First-principles data

According to r²SCAN, Ir2PdF9 (P321) (temperature: 300 K) has a frequency at which the normalised accumulated lattice thermal conductivity for 100 nm crystallites reaches 50% of 46 cm^-1 and a frequency at which the normalised accumulated lattice thermal conductivity for 100 nm crystallites reaches 90% of 89 cm^-1.
At the r²SCAN level, TaAlSrO5 (C2/c) (temperature: 600 K) shows a frequency at which the normalised accumulated lattice thermal conductivity for 100 nm crystallites reaches 50% of 91 cm^-1 and a frequency at which the normalised accumulated lattice thermal conductivity for 100 nm crystallites reaches 90% of 481 cm^-1.
According to r²SCAN, PbSbO2Cl (Cmcm) (at 300 K) has a frequency at which the normalised accumulated lattice thermal conductivity for 100 nm crystallites reaches 50% of 58 cm^-1 and a frequency at which the normalised accumulated lattice thermal conductivity for 100 nm crystallites reaches 90% of 366 cm^-1.
According to r²SCAN, Al4InCuS8 (R3m) (temperature: 300 K) has a frequency at which the normalised accumulated lattice thermal conductivity for 100 nm crystallites reaches 50% of 63 cm^-1 and a frequency at which the normalised accumulated lattice thermal conductivity for 100 nm crystallites reaches 90% of 194 cm^-1.
At the r²SCAN level, MgGeP2O8 (C2/m) (temperature: 300 K) shows a frequency at which the normalised accumulated lattice thermal conductivity for 100 nm crystallites reaches 50% of 131 cm^-1 and a frequency at which the normalised accumulated lattice thermal conductivity for 100 nm crystallites reaches 90% of 299 cm^-1.
According to r²SCAN, MnCu2SiS4 (I-42m) (temperature: 600 K) has a frequency at which the normalised accumulated lattice thermal conductivity for 100 nm crystallites reaches 50% of 48 cm^-1 and a frequency at which the normalised accumulated lattice thermal conductivity for 100 nm crystallites reaches 90% of 98 cm^-1.
According to r2SCAN+rVV10, WOBr4 (I4) (at 600 K) has a frequency at which the normalised accumulated lattice thermal conductivity for 100 nm crystallites reaches 50% of 81 cm^-1 and a frequency at which the normalised accumulated lattice thermal conductivity for 100 nm crystallites reaches 90% of 839 cm^-1.
According to r²SCAN, Sc2Ba2O5 (Pbam) (temperature: 600 K) has a frequency at which the normalised accumulated lattice thermal conductivity for 100 nm crystallites reaches 50% of 74 cm^-1 and a frequency at which the normalised accumulated lattice thermal conductivity for 100 nm crystallites reaches 90% of 365 cm^-1.
At the r2SCAN+U level, Cr2Ga3Y3O12 (Ia-3d) (temperature: 600 K) shows a frequency at which the normalised accumulated lattice thermal conductivity for 100 nm crystallites reaches 50% of 68 cm^-1 and a frequency at which the normalised accumulated lattice thermal conductivity for 100 nm crystallites reaches 90% of 193 cm^-1.
According to r²SCAN, Cr4InNiS8 (F-43m) (temperature: 300 K) has a frequency at which the normalised accumulated lattice thermal conductivity for 100 nm crystallites reaches 50% of 74 cm^-1 and a frequency at which the normalised accumulated lattice thermal conductivity for 100 nm crystallites reaches 90% of 190 cm^-1.
According to r²SCAN, olivine-type Mn2SiS4 (Pnma) (at 600 K) has a frequency at which the normalised accumulated lattice thermal conductivity for 100 nm crystallites reaches 50% of 52 cm^-1 and a frequency at which the normalised accumulated lattice thermal conductivity for 100 nm crystallites reaches 90% of 149 cm^-1.
At the r2SCAN+rVV10 level, ZnMgTe2 (P-4m2) (temperature: 300 K) shows a frequency at which the normalised accumulated lattice thermal conductivity for 100 nm crystallites reaches 50% of 49 cm^-1 and a frequency at which the normalised accumulated lattice thermal conductivity for 100 nm crystallites reaches 90% of 92 cm^-1.
According to r2SCAN+U, Sr6Ni5O15 (R32) (at 600 K) has a frequency at which the normalised accumulated lattice thermal conductivity for 100 nm crystallites reaches 50% of 58 cm^-1 and a frequency at which the normalised accumulated lattice thermal conductivity for 100 nm crystallites reaches 90% of 385 cm^-1.
According to r²SCAN, YLaS3 (Pnma) (temperature: 300 K) has a frequency at which the normalised accumulated lattice thermal conductivity for 100 nm crystallites reaches 50% of 71 cm^-1 and a frequency at which the normalised accumulated lattice thermal conductivity for 100 nm crystallites reaches 90% of 154 cm^-1.
At the r²SCAN level, A-site-ordered spinel Cr4GaCuS8 (temperature: 300 K) shows a frequency at which the normalised accumulated lattice thermal conductivity for 100 nm crystallites reaches 50% of 77 cm^-1 and a frequency at which the normalised accumulated lattice thermal conductivity for 100 nm crystallites reaches 90% of 171 cm^-1.
According to r2SCAN+U, Ca2MnTaO6 (P21/m) (at 600 K) has a frequency at which the normalised accumulated lattice thermal conductivity for 100 nm crystallites reaches 50% of 83 cm^-1 and a frequency at which the normalised accumulated lattice thermal conductivity for 100 nm crystallites reaches 90% of 397 cm^-1.
At the r2SCAN+U level, spinel Co2SiO4 (temperature: 300 K) shows a frequency at which the normalised accumulated lattice thermal conductivity for 100 nm crystallites reaches 50% of 121 cm^-1 and a frequency at which the normalised accumulated lattice thermal conductivity for 100 nm crystallites reaches 90% of 286 cm^-1.
At the r²SCAN level, PdLa2O4 (P4/ncc) (temperature: 300 K) shows a frequency at which the normalised accumulated lattice thermal conductivity for 100 nm crystallites reaches 50% of 61 cm^-1 and a frequency at which the normalised accumulated lattice thermal conductivity for 100 nm crystallites reaches 90% of 178 cm^-1.
At the r2SCAN+U level, RuMnCaO6 (P312) (temperature: 300 K) shows a frequency at which the normalised accumulated lattice thermal conductivity for 100 nm crystallites reaches 50% of 87 cm^-1 and a frequency at which the normalised accumulated lattice thermal conductivity for 100 nm crystallites reaches 90% of 209 cm^-1.
At the r²SCAN level, AlBiSr3O6 (P2_1/c) (temperature: 300 K) shows a frequency at which the normalised accumulated lattice thermal conductivity for 100 nm crystallites reaches 50% of 67 cm^-1 and a frequency at which the normalised accumulated lattice thermal conductivity for 100 nm crystallites reaches 90% of 469 cm^-1.
At the r²SCAN level, SnRhCa2O6 (P2_1/c) (temperature: 600 K) shows a frequency at which the normalised accumulated lattice thermal conductivity for 100 nm crystallites reaches 50% of 86 cm^-1 and a frequency at which the normalised accumulated lattice thermal conductivity for 100 nm crystallites reaches 90% of 243 cm^-1.
According to r²SCAN, MoTiCu6Se8 (P-42m) (temperature: 300 K) has a frequency at which the normalised accumulated lattice thermal conductivity for 100 nm crystallites reaches 50% of 46 cm^-1 and a frequency at which the normalised accumulated lattice thermal conductivity for 100 nm crystallites reaches 90% of 79 cm^-1.
According to r2SCAN+U, Ba2CoWO6 (Fm-3m) (at 600 K) has a frequency at which the normalised accumulated lattice thermal conductivity for 100 nm crystallites reaches 50% of 79 cm^-1 and a frequency at which the normalised accumulated lattice thermal conductivity for 100 nm crystallites reaches 90% of 395 cm^-1.
At the r2SCAN+rVV10 level, EuMg2Sb2 (P-3m1) (at 300 K) shows a frequency at which the normalised accumulated lattice thermal conductivity for 100 nm crystallites reaches 50% of 62 cm^-1 and a frequency at which the normalised accumulated lattice thermal conductivity for 100 nm crystallites reaches 90% of 99 cm^-1.